First-principles data

crystal	symmetry	case	theory	remark	net spin moment of the cell [μB]	largest spin moment on one atom [μB]
beta-TaNO	P21/c	Lu substituting for Ta, 25% Lu	vdW-DF-C09	doubtful	0.383	0.146